Q: What does rev-vdW-DF2 give for the band of the O-H stretch of OH bonded to Hf and Si (one mode per cell) at the reacting site after the step La-O-H* + HfCl4 → La-O-HfCl3* + HCl (earlier: LaCp3 binds at O-H and loses Cp as CpH, then H2O replaces the grafted group's Cp with OH, releasing CpH (twice)) on hydroxylated α-cristobalite SiO2(101) (single silanols, 4.9 OH/nm²) (cell area 1.6 nm²) (remark: the product may have lower forms)?
A: The average bond length for the stretching mode is 0.984 Å.